DFT results

TiMoN (space group I41md) / r²SCAN+rVV10 / calculated band gap: 0.0 eV
InGaS3 (space group Cc) / TPSS / median photon energy hν for optical transitions: 5.705 eV